O2 on the bare (111) surface of bixbyite In2O3, undissociated, 0.56 molecules/nm² / r2SCAN+rVV10 / net Bader charge of the adsorbate -0.03 e / VL shift upon adsorption -0.07 eV / absolute net spin population of the adsorbate from Hirshfeld analysis 1.94 μB
atomic O adsorbed on α-cristobalite SiO2(101) with 4.9 F per nm², coverage 0.61 per nm² / r2SCAN+rVV10 (remark: a bond of the surface opens) / net Bader charge of the adsorbate -0.83 e / VL shift upon adsorption 0.04 eV / absolute net spin population of the adsorbate from Hirshfeld analysis 0.00 μB
1,2,4-triazole adsorbed on hydroxylated α-Al2O3(0001), with 15.3 bridging OH per nm², undissociated, 0.73 molecules/nm² / r2SCAN+rVV10 / net Bader charge of the adsorbate -0.02 e / VL shift upon adsorption 0.57 eV
AlH(N(CH3)2) adsorbed on Al/Sc-terminated Al3Sc(111) / rev-vdW-DF2 / net Bader charge of the adsorbate -0.07 e / work function shift on adsorption at 1 adsorbate per 1.16 nm² -0.18 eV / upper end of the adsorbate's harmonic vibrational spectrum 2976 cm^-1
CF2 adsorption on fluorinated rutile-phase SnO2(110) (4.7 F_t and 4.7 F_br per nm²), undissociated, 0.78 molecules/nm² / r2SCAN+rVV10 (remark: at best metastable, as a reacted form is lower in r2SCAN+rVV10; a bond of the surface opens) / net Bader charge of the adsorbate 0.20 e / VL shift upon adsorption -0.21 eV
CHNH adsorbed on Co(0001) / rev-vdW-DF2 / net Bader charge of the adsorbate -0.68 e / work function shift on adsorption at 1 adsorbate per 0.85 nm² -0.81 eV / upper end of the adsorbate's harmonic vibrational spectrum 3322 cm^-1
CH3CH(CH2)O adsorbed on Si/Ti-terminated C54-TiSi2(131) (axes a < b < c) / rev-vdW-DF2 / net Bader charge of the adsorbate -1.19 e / work function shift on adsorption at 1 adsorbate per 1.11 nm² -0.24 eV / upper end of the adsorbate's harmonic vibrational spectrum 3024 cm^-1
CH3N(CH)N adsorbed on Pt(111) / rev-vdW-DF2 / net Bader charge of the adsorbate -0.09 e / work function shift on adsorption at 1 adsorbate per 1.29 nm² -1.07 eV / upper end of the adsorbate's harmonic vibrational spectrum 3085 cm^-1
iPrOH adsorbed on hydroxylated hexagonal La2O3(0001), with 10.0 OH per nm², undissociated, 0.83 molecules/nm² / r2SCAN+rVV10 (remark: one of several forms of this termination; the surface is metastable, as it has a lower form) / net Bader charge of the adsorbate -0.07 e / VL shift upon adsorption -0.01 eV
tBuCOOH adsorbed on hydroxylated anatase TiO2(001), with 4.7 terminal OH per nm², coverage 0.78 per nm², intact / r2SCAN+rVV10 (remark: the real surface's reconstruction is left out) / net Bader charge of the adsorbate 0.02 e / VL shift upon adsorption -0.43 eV
SiH2OH adsorbed on Ru(10-15) / rev-vdW-DF2 (remark: a bond is so stretched that an adsorbate may be little more than its pieces; some starts fell apart, so it may be short-lived) / net Bader charge of the adsorbate 0.17 e / work function shift on adsorption at 1 adsorbate per 1.35 nm² -0.13 eV / upper end of the adsorbate's harmonic vibrational spectrum 3715 cm^-1
CHF3 on unpassivated, bare Cu(111), undissociated, 1.14 molecules/nm² / r2SCAN+rVV10 / net Bader charge of the adsorbate -0.05 e / change in work function on adsorption (ΔΦ) 0.13 eV